DFT results

r2SCAN+rVV10 run on shorted FeCAP made of (001)-oriented Pca21 ZrO2 and (111)-oriented, titanium-terminated TiN electrodes, 8 cation planes thick, rock-salt TiN strained to fit the film, abrupt single-domain model, polarization counted from cubic fluorite, with 1 O removed for each outermost cation at its top interface, polarized away from the top interface, at the interface that the polarization points toward (remark: not checked against measurements; the film reconstructed here) finished: d_int (last cation plane of the film to first plane of the electrode) = 2.60 Å, electrode rumpling (first atomic layer) = 0.26 Å, Q_Bader/A of the electrode's nearer half = 5.66 e/nm², mean Bader charge on the outermost oxygen atoms of the film = -1.42 e, largest outward offset of the film's O from its terminal cation layer = 1.51 Å
r2SCAN+rVV10 run on a shorted capacitor of polar (Pca21) Hf0.5Zr0.5O2 (111) between Ru(0001) electrodes, 6 cation planes thick, ordered alloy, hcp Ru strained to fit the film, abrupt single-domain model, polarization counted from cubic fluorite, with W in place of the metal of the electrode's first plane at its top interface, polarized away from the top interface, at the interface that the polarization points away from (remark: not checked against measurements) finished: d_int (last cation plane of the film to first plane of the electrode) = 2.84 Å, electrode rumpling (first atomic layer) = 0.52 Å, Q_Bader/A of the electrode's nearer half = 2.36 e/nm², mean Bader charge on the outermost oxygen atoms of the film = -1.27 e, largest outward offset of the film's O from its terminal cation layer = 1.73 Å
r2SCAN+rVV10 run on shorted MIM structure with nitrogen-terminated TiN(111) plates and a (100)-oriented P42/nmc Hf0.5Zr0.5O2 dielectric, 8 cation planes thick, ordered alloy, clamped to the polar phase's lattice, pseudocubic indices, fourfold axis in the plane along the polar phase's long axis, rock-salt TiN strained to fit the film, abrupt single-domain model, at the narrower of its two interfaces (remark: not checked against measurements; the film didn't stay uniform, so its phase and any polarization are only the starting ones; an electrode reconstructed; the film reconstructed here) finished: d_int (last cation plane of the film to first plane of the electrode) = 2.94 Å, electrode rumpling (first atomic layer) = 0.27 Å, Q_Bader/A of the electrode's nearer half = -0.06 e/nm², mean Bader charge on the outermost oxygen atoms of the film = -1.29 e, largest outward offset of the film's O from its terminal cation layer = 0.74 Å
r2SCAN+rVV10 run on shorted FeCAP made of (001)-oriented Pca21 Hf0.5Zr0.5O2 and (100)-oriented, oxygen-terminated IrO2 electrodes, 8 cation planes thick, ordered alloy, rutile IrO2 strained to fit the film, abrupt single-domain model, polarization counted from cubic fluorite, with 1/2 O added for each outermost cation at its top interface, polarized toward the top interface, reached by spontaneous reversal from the opposite polarity, at the interface that the polarization points toward (remark: not checked against measurements; the film reconstructed here) finished: d_int (last cation plane of the film to first plane of the electrode) = 1.90 Å, electrode rumpling (first atomic layer) = 0.43 Å, Q_Bader/A of the electrode's nearer half = 0.20 e/nm², mean Bader charge on the outermost oxygen atoms of the film = -1.04 e, largest outward offset of the film's O from its terminal cation layer = 1.29 Å
r2SCAN+rVV10 run on a shorted capacitor of polar (Pca21) ZrO2 (111) between Ru(0001) electrodes, 10 cation planes thick, hcp Ru strained to fit the film, abrupt single-domain model, polarization counted from cubic fluorite, at the interface that the polarization points toward (remark: not checked against measurements) finished: d_int (last cation plane of the film to first plane of the electrode) = 2.80 Å, electrode rumpling (first atomic layer) = 0.15 Å, Q_Bader/A of the electrode's nearer half = -0.71 e/nm², mean Bader charge on the outermost oxygen atoms of the film = -1.28 e, largest outward offset of the film's O from its terminal cation layer = 0.80 Å
r2SCAN+rVV10 run on a shorted capacitor of tetragonal (P4mm) KNbO3 (001) between NbO2-ended SrNbO3(001) electrodes, 17 cation planes thick, ending in KO, cubic perovskite SrNbO3 strained to fit the film, started as one domain, polarity named as it started, at the interface that the polarization points away from (remark: not checked against measurements; the film split into two opposed domains, so its polarization and field are only means) finished: d_int (last cation plane of the film to first plane of the electrode) = 2.20 Å, electrode rumpling (first atomic layer) = 0.25 Å, Q_Bader/A of the electrode's nearer half = 2.54 e/nm², mean Bader charge on the outermost oxygen atoms of the film = -1.20 e, largest outward offset of the film's O from its terminal cation layer = 0.19 Å